Computed values

AlB₂N₃ (I4̄m2, tetragonal), P = 1.5 GPa | DFT-HSE06 | computed band gap: 4.58 eV